Within r2SCAN meta-GGA, Ir7Rh5 in C2/m is found to have an electrons per atom (filled shells, Rh 4d) of 8.2, a band centre from the Fermi level (filled shells, Rh 4d) of -3.31 eV, an electrons per atom (filled shells, Ir 5d) of 7.8 and a band centre from the Fermi level (filled shells, Ir 5d) of -3.92 eV.
Within r²SCAN+rVV10, Bi2Sn2Hg in C2/m is found to have a shear modulus of 17.4 GPa, a Young's modulus of 46.5 GPa, a Poisson ratio of 0.34, a density of 9.89 g/cm³, a hydrostatic bulk modulus of 45.0 GPa and a universal anisotropy index of 3.2.
Al5Ag4La2 in Fmmm was studied in r2SCAN meta-GGA, where its nearest neighbours (Ag–Al) equals 2.61 Å and its nearest neighbours (La–Ag) equals 3.20 Å.
Within r²SCAN+rVV10, Cs2AgBi in Cmcm is found to have a field gradient Vzz (Cs) of -4.42 ×10²¹ V/m², a field gradient's asymmetry (Cs) of 0.24, a quadrupole coupling size (Cs) of 0.367 MHz, a highest NQR line (Cs) of 0.078 MHz, a field gradient Vzz (Ag) of -18.8 ×10²¹ V/m² and a field gradient's asymmetry (Ag) of 0.04.
AuMoTa2 in P4/mmm was studied in r2SCAN meta-GGA, where its field gradient Vzz (Ta) equals 3.28 ×10²¹ V/m², its field gradient's asymmetry (Ta) equals 0.00, its quadrupole coupling size (Ta) equals 251 MHz, its highest NQR line (Ta) equals 53.9 MHz, its field gradient Vzz (Mo) equals 7.00 ×10²¹ V/m² and its field gradient's asymmetry (Mo) equals 0.00.
LiYbC2O6 in C2/c was studied in r²SCAN shifted to the HSE06 gap, where its onset of direct absorption at 1 per μm equals 3.69 eV, its calculated onset above band gap equals 0.02 eV, its onset of direct absorption at 10 per μm equals 3.74 eV, its direct absorption at 589 nm equals 0.00 per μm and its efficiency of an ideal solar cell 0.5 μm thick by direct absorption equals 0.6 %.
Within r²SCAN+U+rVV10, NH6FeP2O6 in P63mc is found to have a net moment of 0.00 μB/atom.
Within r²SCAN+rVV10, HfY2Rb3S6 in C2/m is found to have an energy of formation of -1.99 eV/atom.
Within r2SCAN meta-GGA, In8Ag4Ca in I4/mmm is found to have a plasma frequency of 5.21 eV, a rms Fermi velocity of 8.71 ×10⁵ m/s, a resistivity times mean free path of 17.1 ×10⁻¹⁶ Ω m², a lowest plasma frequency of 5.20 eV, a highest plasma frequency of 5.23 eV and a resistivity times mean free path along best axis of 16.5 ×10⁻¹⁶ Ω m².
KGd2CuMo4O16 in C2/c was studied in HSE06 hybrid DFT, where its calculated least direct gap equals 2.11 eV.
Within HSE06 hybrid DFT, double perovskite CaBa2TeO6 is found to have a calculated band gap of 5.22 eV.
Within r²SCAN+U, Na2AgMnCl5 in Cmc21 is found to have a mean Bader basin volume (Na) of 9.9 Å³, a mean Bader basin volume (Ag) of 22.4 Å³, a mean Bader basin volume (Mn) of 11.5 Å³ and a mean Bader basin volume (Cl) of 31.4 Å³.